Formula & Symmetry & System & Functional & Remark & Result \\
\hline
NiPd₂Pt₂Fe₄ & - & (100)-cut slab, around 11 Å in thickness, indices relative to the ordered structure's axes & DFT-HSE06 & - & work function 4.37 eV \\
WNb₂Si₆ & C222, No. 21 & - & DFT-r2SCAN & - & elastic Debye temperature 647.5 K \\
NaLiCO3 & P-62m & N substituting for O (5-fold site), 1 in 18 & DFT-PBEsol & doubtful & computed widest gap near the Fermi level 3.144 eV \\
Sn₄AuAg₃Sb₄ & P4̄3m, No. 215 & - & DFT-r2SCAN & - & highest zone-centre vibration of the computed cell 110.5 cm⁻¹; energy of mixing from AgSnSb and AuSnSb in the F-43m structure -0.020 meV/atom \\
H₂P₂ZrO₆ & - & N_O in a sheet, 1-in-18 replacement & DFT-r2SCAN & doubtful & electron affinity 4.79 eV \\
Rb2SrSnTe4 & I-42m & (100) surface, 13.0 Å film & DFT-PBEsol & - & ionization potential 5.20 eV \\
WAl5 & P6322 & In substituting for W, 1 in 8 & DFT-r2SCAN & - & lattice constant a 4.886 Å; lattice constant c 8.941 Å; mean distance from the doped site to its 12 nearest neighbours 2.895 Å; change in volume per atom 1.956 % \\
CaPtAl & P4/nmm & (100) surface, 10.5 Å film & MACE-MPA-0 (machine-learned potential) & - & surface energy 0.95 J/m2 \\
GaNi₂Sc₃ & P4/mmm, No. 123 & Co_Ni, 1-in-8 replacement & TM & - & density of states within about 0.4 eV of the Fermi level 0.664 states/eV per atom \\
A15 SnNb₃ & - & Mo_Sn, 1-in-8 replacement & DFT-r2SCAN & - & substitution energy 0.39 eV \\
auricupride (Cu₃Au) & - & In_Au, 1-in-8 replacement & optB86b-vdW & doubtful: it includes the strain energy of another functional's geometry & substitution energy 0.45 eV \\
Ni₃Cs₂Te₄(110) surface & Fmmm, No. 69 & 5.7 Å thick film & DFT-r2SCAN & - & work function 2.81 eV \\